Q: What does r²SCAN+rVV10 give for the etch step (*N)HfF3 + HF(g) → *NH + HfF4(g) (HF breaking the last Hf-N back bond; once the site has reacted with 2 HF; Hf in place of the reacting Si atom; the site also has a dative bond to *NH2) on β-Si₃N₄(0001) with NH₂ and NH coverages of 6.0 and 6.0 nm⁻² (1.50 nm² cell)?
A: The interatomic distance between the newly bonded N and H atoms in the product is 1.01 Å.